Mg at the (20-21)[1-210] symmetric tilt grain boundary in hcp Ru, substituting on the most compressed Ru site, one solute atom per 0.72 nm² | r2SCAN meta-GGA (remark: this method missed its lab check) | segregation energy ΔE_seg from a bulk Ru substitutional site (negative if bound): -0.20 eV